thortveitite (Sc₂Si₂O₇) (space group C2/m) | r2SCAN meta-GGA | highest zone-centre vibrational wavenumber excluding the longitudinal-optical (LO) shift: 1159 cm^-1 | strongest IR line intensity at 770–1250 cm⁻¹ normalized to the sum over the entire spectrum: 21 % | band strength A of the most intense infrared absorption within 770–1250 cm⁻¹: 2243 km/mol per formula unit | volume-normalised total infrared band strength in the range 770–1250 cm⁻¹: 43.75 km/mol per Å³ | strongest IR peak position (770–1250 cm⁻¹): 892 cm^-1
La1 O8 Sm1 Ta2 (space group P2₁) | r2SCAN meta-GGA | highest zone-centre vibrational wavenumber excluding the longitudinal-optical (LO) shift: 865 cm^-1 | dS/dΩ of the strongest Raman line within 120–400 cm⁻¹: 56.1 10⁻⁹ per cm and steradian | area of the dominant Raman band in the 120–400 cm⁻¹ window normalised to the whole-spectrum area: 6 % | Raman efficiency summed over all non-longitudinal modes between 120 and 400 cm⁻¹: 402.0 10⁻⁹ per cm and steradian